{"formula": "L12 CrNi3", "sg": "Pm-3m", "case": "neutral Ni-on-Cr antisite, 32-atom cell", "xc": "HSE", "D(E) averaged from about 0.4 eV below to about 0.4 eV above EF [states/eV per atom]": 0.364, "spin polarization ratio near the Fermi energy [%]": 14.95, "net spin magnetisation per cell [Bohr magnetons]": 36.67, "maximum atom-resolved spin moment [Bohr magnetons]": 3.205}
{"formula": "Y2TaPd9", "sg": "P4/mmm", "case": "neutral Y(Pd) defect (site 4 of 4), periodic cell with 24 atoms", "xc": "GGA-PBEsol", "D(E) averaged from about 0.4 eV below to about 0.4 eV above EF [states/eV per atom]": 0.402}
{"formula": "Y4Zn3In", "sg": "R-3m", "case": "Hg(In) defect, 1-in-4 replacement", "xc": "HSE", "D(E) averaged from about 0.4 eV below to about 0.4 eV above EF [states/eV per atom]": 0.592}
{"formula": "La6Sn2NO", "sg": "Fm-3m", "case": "F substituting for O, 1 in 4", "xc": "GGA-PBEsol", "D(E) averaged from about 0.4 eV below to about 0.4 eV above EF [states/eV per atom]": 0.808}